First-principles data

Q: What does r²SCAN give for RuOsSi2 [P21]?
A: The modulus of rigidity (G) is 105 GPa and the modulus of elasticity in tension is 273 GPa.

Task: estimate the r2SCAN+rVV10 result for N3SO2F [No. 9].
Answer: modulus of rigidity (G) 8 GPa and modulus of elasticity in tension 20 GPa

Task: estimate the r²SCAN result for Mg10Ni3Pt27 [I4/m].
Answer: modulus of rigidity (G) 82 GPa and modulus of elasticity in tension 215 GPa

Task: estimate the r2SCAN+rVV10 result for CsBa2PCl2 [No. 194].
Answer: modulus of rigidity (G) 14 GPa and modulus of elasticity in tension 35 GPa

Task: estimate the r²SCAN result for Ni18ZnGa11Al6 [No. 6].
Answer: modulus of rigidity (G) 59 GPa and modulus of elasticity in tension 160 GPa

Q: What does r2SCAN+rVV10 give for Ge3SeS2 [No. 12]?
A: The modulus of rigidity (G) is 22 GPa and the modulus of elasticity in tension is 54 GPa.

Task: estimate the r²SCAN result for Hf3ReOs2N [No. 227].
Answer: modulus of rigidity (G) 116 GPa and modulus of elasticity in tension 304 GPa

Q: What does r2SCAN+rVV10 give for GaAlSb2 [No. 122]?
A: The modulus of rigidity (G) is 33 GPa and the modulus of elasticity in tension is 84 GPa.

Q: What does r2SCAN+U give for NiTi(PO4)2 [No. 58]?
A: The modulus of rigidity (G) is 74 GPa and the modulus of elasticity in tension is 178 GPa.

Q: What does r²SCAN give for Nb2MnAl3 [No. 194]?
A: The modulus of rigidity (G) is 107 GPa and the modulus of elasticity in tension is 259 GPa.

Task: estimate the r²SCAN result for KNaAg2Zn2Si2O8 [No. 1].
Answer: modulus of rigidity (G) 30 GPa and modulus of elasticity in tension 82 GPa

Task: estimate the r2SCAN+rVV10 result for SiTeS [P21/c].
Answer: modulus of rigidity (G) 11 GPa and modulus of elasticity in tension 28 GPa